DFT results

InGaAlN3 [P3m1, trigonal] / DFT (PBEsol) / Hill shear modulus: 82.01 GPa / modulus of elasticity (Hill average): 211.6 GPa / elastic stiffness constant C11: 297.9 GPa / elastic stiffness constant C12: 105.7 GPa / elastic stiffness constant C13: 87.40 GPa
Ti3V3C2N4 [P3m1, trigonal] / MACE-MPA-0 (machine-learned potential) / Hill shear modulus: 153.6 GPa / modulus of elasticity (Hill average): 389.2 GPa / elastic stiffness constant C11: 477.3 GPa / elastic stiffness constant C12: 169.4 GPa / elastic stiffness constant C13: 191.5 GPa / elastic stiffness constant C33: 446.1 GPa
Sn3CdSSe3 [R3m, rhombohedral] / SevenNet-l3i5 (machine-learned potential) / Hill shear modulus: 9.57 GPa / modulus of elasticity (Hill average): 25.75 GPa / elastic stiffness constant C11: 53.50 GPa / elastic stiffness constant C12: 33.52 GPa / elastic stiffness constant C13: 18.27 GPa / elastic stiffness constant C33: 27.18 GPa
YGaTe3 [Cmc2_1, orthorhombic] / rVV10 / Hill shear modulus: 11.81 GPa / modulus of elasticity (Hill average): 30.95 GPa / ν_VRH: 0.310
NaBa2SbO [P4/mmm, tetragonal] / DFT (PBEsol) / Hill shear modulus: 29.59 GPa / modulus of elasticity (Hill average): 72.38 GPa / elastic stiffness constant C11: 88.75 GPa / elastic stiffness constant C12: 24.64 GPa / elastic stiffness constant C13: 24.45 GPa / elastic stiffness constant C33: 69.96 GPa
LuSnSbO6 [P312, trigonal] / vdW-DF2 / Hill shear modulus: 71.84 GPa / modulus of elasticity (Hill average): 182.8 GPa / elastic stiffness constant C11: 259.8 GPa / elastic stiffness constant C12: 110.5 GPa / elastic stiffness constant C13: 87.78 GPa
Ca2MoSeO8 [I-4, tetragonal] / DFT (PBEsol) / Hill shear modulus: 39.58 GPa / modulus of elasticity (Hill average): 103.0 GPa / ω_max(Γ) of the simulation cell: 875.9 cm-1 / energy of mixing ΔE_mix (reference states: CaMoO4 and CaSeO4, both in space group I41/a): -4.041 meV/atom / ν_VRH: 0.301 / speed of sound (longitudinal, polycrystalline): 5.734 km/s
KNaS [P6_3/mmc, hexagonal] / MACE-MPA-0 (machine-learned potential) / Hill shear modulus: 15.53 GPa / modulus of elasticity (Hill average): 38.11 GPa / elastic stiffness constant C11: 56.46 GPa / elastic stiffness constant C12: 21.76 GPa / elastic stiffness constant C13: 13.14 GPa / elastic stiffness constant C33: 23.74 GPa
CsAgSe [P6_3/mmc, hexagonal] / PET-MAD-S 1.6 (machine-learned potential) / Hill shear modulus: 15.98 GPa / modulus of elasticity (Hill average): 40.54 GPa / elastic stiffness constant C11: 64.19 GPa / elastic stiffness constant C12: 25.06 GPa / elastic stiffness constant C13: 15.33 GPa / elastic stiffness constant C33: 36.45 GPa
MgZn2WN4 [I-42m, tetragonal] / DFT (PBEsol) / Hill shear modulus: 62.72 GPa / modulus of elasticity (Hill average): 165.1 GPa / elastic stiffness constant C11: 214.7 GPa / elastic stiffness constant C12: 120.6 GPa / elastic stiffness constant C13: 122.6 GPa
In5P4Sb [I-4, tetragonal] / GFN1-xTB (tight binding) / Hill shear modulus: 19.86 GPa / modulus of elasticity (Hill average): 53.94 GPa / elastic stiffness constant C11: 84.44 GPa / elastic stiffness constant C12: 50.55 GPa / elastic stiffness constant C13: 54.17 GPa / elastic stiffness constant C33: 83.08 GPa
IrRhCuSi [F-43m, cubic] / PET-MAD-S 1.6 (machine-learned potential) / Hill shear modulus: 81.81 GPa / modulus of elasticity (Hill average): 220.1 GPa / elastic stiffness constant C11: 326.4 GPa / elastic stiffness constant C12: 191.5 GPa / elastic stiffness constant C44: 93.10 GPa / ν_VRH: 0.345
Lu3InS6 [R3] / SevenNet-0 (machine-learned potential) / Hill shear modulus: 25.42 GPa / modulus of elasticity (Hill average): 68.51 GPa / elastic stiffness constant C11: 108.8 GPa / elastic stiffness constant C12: 61.78 GPa / elastic stiffness constant C13: 57.04 GPa / elastic stiffness constant C33: 105.2 GPa
ZrRu2Ge [P4/mmm] / DFT (PBEsol) / Hill shear modulus: 88.55 GPa / modulus of elasticity (Hill average): 234.6 GPa / elastic stiffness constant C11: 312.8 GPa / elastic stiffness constant C12: 174.5 GPa / elastic stiffness constant C13: 178.1 GPa / elastic stiffness constant C33: 317.5 GPa
K3Lu3Se2S4 [C2/m] / CAM-B3LYP / Hill shear modulus: 27.32 GPa / modulus of elasticity (Hill average): 67.98 GPa / ω_max(Γ) of the simulation cell: 269.0 cm-1 / energy of mixing ΔE_mix (reference states: KLuSe2 and KLuS2, both in space group P-3m1): 4.773 meV/atom / ν_VRH: 0.244 / speed of sound (longitudinal, polycrystalline): 4.089 km/s
Sr2PdAuN [P4/mmm, tetragonal] / hybrid DFT (HSE06) / Hill shear modulus: 35.04 GPa / modulus of elasticity (Hill average): 88.77 GPa / elastic stiffness constant C11: 107.2 GPa / elastic stiffness constant C12: 26.31 GPa / elastic stiffness constant C13: 31.42 GPa / elastic stiffness constant C33: 202.8 GPa
Ag3Pt5 [Amm2, orthorhombic] / DFT (PBEsol) / Hill shear modulus: 57.51 GPa / modulus of elasticity (Hill average): 158.1 GPa / ν_VRH: 0.374 / speed of sound (longitudinal, polycrystalline): 4.068 km/s / S-wave velocity of the polycrystalline material: 1.822 km/s / elastic-constant Debye temperature TD: 245.1 K
Li2InAlSe3S [P1, triclinic] / DFT (PBEsol) / Hill shear modulus: 15.96 GPa / modulus of elasticity (Hill average): 41.95 GPa / ω_max(Γ) of the simulation cell: 409.7 cm-1 / energy of mixing ΔE_mix (reference states: Li2InAlSe4 and Li2InAlS4, both in space group I-4): 1.907 meV/atom / ν_VRH: 0.315 / speed of sound (longitudinal, polycrystalline): 3.959 km/s
In5AsSb4 [I-4m2, tetragonal] / PET-OMAD-S (machine-learned potential) / Hill shear modulus: 19.91 GPa / modulus of elasticity (Hill average): 51.78 GPa / elastic stiffness constant C11: 73.71 GPa / elastic stiffness constant C12: 18.45 GPa / elastic stiffness constant C13: 36.04 GPa / elastic stiffness constant C33: 60.90 GPa
Ta4NiAl [I422, tetragonal] / EAM (force field) / Hill shear modulus: 48.14 GPa / modulus of elasticity (Hill average): 130.5 GPa / elastic stiffness constant C11: 232.7 GPa / elastic stiffness constant C12: 167.0 GPa / elastic stiffness constant C13: 110.7 GPa / elastic stiffness constant C33: 166.2 GPa
Sc4Ti4Si3Ge [I4mm, tetragonal] / PET-OMat-S (machine-learned potential) / Hill shear modulus: 50.91 GPa / modulus of elasticity (Hill average): 129.8 GPa / ω_max(Γ) of the simulation cell: 325.3 cm-1 / energy of mixing ΔE_mix (reference states: ScTiSi and ScTiGe, both in space group P4/nmm): 0.395 meV/atom / ν_VRH: 0.274 / speed of sound (longitudinal, polycrystalline): 6.401 km/s
IrPtNiAl3 [P4mm, tetragonal] / MACE-MPA-0 (machine-learned potential) / Hill shear modulus: 57.29 GPa / modulus of elasticity (Hill average): 157.4 GPa / elastic stiffness constant C11: 259.6 GPa / elastic stiffness constant C12: 169.7 GPa / elastic stiffness constant C13: 196.1 GPa / elastic stiffness constant C33: 224.0 GPa
Cs3SeO4H [P-43m, cubic] / MACE-MPA-0 (machine-learned potential) / Hill shear modulus: 9.02 GPa / modulus of elasticity (Hill average): 23.31 GPa / elastic stiffness constant C11: 27.50 GPa / elastic stiffness constant C12: 14.26 GPa / elastic stiffness constant C44: 11.11 GPa / ν_VRH: 0.292
AgIn2BiI6 [R3, rhombohedral] / PET-MAD-S 1.6 (machine-learned potential) / Hill shear modulus: 3.09 GPa / modulus of elasticity (Hill average): 8.76 GPa / elastic stiffness constant C11: 23.88 GPa / elastic stiffness constant C12: 18.62 GPa / elastic stiffness constant C13: 13.66 GPa / elastic stiffness constant C33: 18.99 GPa